Simulation summary

perovskite CaTiO3 with 2 Y for Ca and 2 Al for Ti in 8 formula units, one quasi-random cell, stress-free
functional: HSE06 on r²SCAN+rVV10 geometries
remark: not checked against measurements; the perovskite cell's tilts and polarity may come from its cation order
energy relative to 0.75 perovskite CaTiO3 + 0.25 perovskite YAlO3: 44.0 meV per formula unit